DFT results

1. SrNi4Sn2 (I4/mcm), (100) surface: DFT (r2SCAN) (remark: on (100), C next to Ni and Sr, H to Ni) barrier to splitting adsorbed CH4 in r2SCAN 0.97 eV, barrier to splitting gaseous CH4 in r2SCAN 0.77 eV, energy of CH4's fragments side by side in r2SCAN 0.31 eV, transition-state energy for splitting CH4 in r2SCAN 0.77 eV